{"compound": "wurtzite HgS", "space_group": "P63mc", "system": "Ga substituting for Hg, 1 in 18", "method": "PBE+D3", "computed gap between filled and empty levels [eV]": 0.000}
{"compound": "SnBiSbSe4", "space_group": "No. 160", "system": "neutral Sn-site vacancy, 28-atom cell", "method": "rev-vdW-DF2", "computed gap between filled and empty levels [eV]": 0.000}